Calculated properties

HSE06 + spin-orbit coupling predicts that the junction between Zn0.5Hg0.5S and Hg0.25Zn0.5Cd0.25S, pseudomorphic on ZnSe(001) has a conduction band lineup (Hg0.25Zn0.5Cd0.25S measured from Zn0.5Hg0.5S) of 0.289 eV, a valence band lineup (Zn0.5Hg0.5S measured from Hg0.25Zn0.5Cd0.25S) of 0.149 eV, a theoretical bandgap of Zn0.5Hg0.5S of 1.580 eV and a theoretical bandgap of Hg0.25Zn0.5Cd0.25S of 2.018 eV.

HSE06 + spin-orbit coupling gives the junction between GaP0.875As0.125 and Al0.8125Ga0.1875As0.3125P0.6875, pseudomorphic on AlP(001) a conduction band lineup (Al0.8125Ga0.1875As0.3125P0.6875 measured from GaP0.875As0.125) of -0.473 eV, a valence band lineup (GaP0.875As0.125 measured from Al0.8125Ga0.1875As0.3125P0.6875) of 0.321 eV, a theoretical bandgap of GaP0.875As0.125 of 2.147 eV and a theoretical bandgap of Al0.8125Ga0.1875As0.3125P0.6875 of 1.995 eV.

HSE06 + spin-orbit coupling predicts that the junction between AlAs and Ga0.5In0.5P, pseudomorphic on GaAs(001) has a conduction band lineup (Ga0.5In0.5P measured from AlAs) of 0.053 eV, a valence band lineup (AlAs measured from Ga0.5In0.5P) of -0.084 eV, a theoretical bandgap of AlAs of 1.971 eV and a theoretical bandgap of Ga0.5In0.5P of 1.940 eV.

HSE06 + spin-orbit coupling gives the junction between In0.3125Al0.6875As0.875Sb0.125 and AlSb0.4375As0.5625, pseudomorphic on InP(110) a conduction band lineup (AlSb0.4375As0.5625 measured from In0.3125Al0.6875As0.875Sb0.125) of 0.116 eV, a valence band lineup (In0.3125Al0.6875As0.875Sb0.125 measured from AlSb0.4375As0.5625) of -0.065 eV, a theoretical bandgap of In0.3125Al0.6875As0.875Sb0.125 of 1.514 eV and a theoretical bandgap of AlSb0.4375As0.5625 of 1.565 eV.

a dielectric-dependent hybrid + spin-orbit coupling predicts that the junction between Ag0.5Na0.5NbO3 and YLu0.25Ga0.75O3, pseudomorphic on NdGaO3(001) (remark: this method failed a lab check: barrier for electrons) has a conduction band lineup (YLu0.25Ga0.75O3 measured from Ag0.5Na0.5NbO3) of 3.037 eV.

HSE06 + spin-orbit coupling gives the junction between Ga0.1875Al0.8125P and Al0.5Ga0.5As0.125P0.875, pseudomorphic on Al0.5Ga0.5P(110) a conduction band lineup (Al0.5Ga0.5As0.125P0.875 measured from Ga0.1875Al0.8125P) of 0.176 eV, a valence band lineup (Ga0.1875Al0.8125P measured from Al0.5Ga0.5As0.125P0.875) of -0.307 eV, a theoretical bandgap of Ga0.1875Al0.8125P of 2.226 eV and a theoretical bandgap of Al0.5Ga0.5As0.125P0.875 of 2.095 eV.

HSE06 + spin-orbit coupling predicts that the junction between Al0.3125In0.6875As and Al0.625In0.375As, pseudomorphic on InP(001) has a conduction band lineup (Al0.625In0.375As measured from Al0.3125In0.6875As) of 0.432 eV, a valence band lineup (Al0.3125In0.6875As measured from Al0.625In0.375As) of 0.175 eV, a theoretical bandgap of Al0.3125In0.6875As of 1.003 eV and a theoretical bandgap of Al0.625In0.375As of 1.611 eV.

HSE06 + spin-orbit coupling gives the junction between MgS and Ga0.9375Al0.0625As, pseudomorphic on Ge(110) (remark: this method failed a lab check: barrier for electrons) a conduction band lineup (Ga0.9375Al0.0625As measured from MgS) of -0.474 eV.

HSE06 + spin-orbit coupling gives the junction between Ge and In0.3125Al0.6875As0.5625P0.4375, pseudomorphic on Ge(110) (remark: this method failed a lab check: barrier for electrons) a conduction band lineup (In0.3125Al0.6875As0.5625P0.4375 measured from Ge) of 0.073 eV.

HSE06 + spin-orbit coupling gives the junction between Ga0.625Al0.375As and In0.125Ga0.875As0.75P0.25, pseudomorphic on AlAs(110) a conduction band lineup (In0.125Ga0.875As0.75P0.25 measured from Ga0.625Al0.375As) of -0.304 eV, a valence band lineup (Ga0.625Al0.375As measured from In0.125Ga0.875As0.75P0.25) of -0.135 eV, a theoretical bandgap of Ga0.625Al0.375As of 1.781 eV and a theoretical bandgap of In0.125Ga0.875As0.75P0.25 of 1.341 eV.

HSE06 + spin-orbit coupling predicts that the junction between Ge0.25Si0.75 and Si0.59375Ge0.28125Sn0.125, pseudomorphic on Ge0.25Si0.75(001) has a conduction band lineup (Si0.59375Ge0.28125Sn0.125 measured from Ge0.25Si0.75) of 0.022 eV, a valence band lineup (Ge0.25Si0.75 measured from Si0.59375Ge0.28125Sn0.125) of -0.447 eV, a theoretical bandgap of Ge0.25Si0.75 of 1.020 eV and a theoretical bandgap of Si0.59375Ge0.28125Sn0.125 of 0.594 eV.

a dielectric-dependent hybrid + spin-orbit coupling predicts that the junction between KNbO3 and PbHfO3, pseudomorphic on KTaO3(001) (remark: this method failed a lab check: barrier for electrons) has a conduction band lineup (PbHfO3 measured from KNbO3) of 0.846 eV.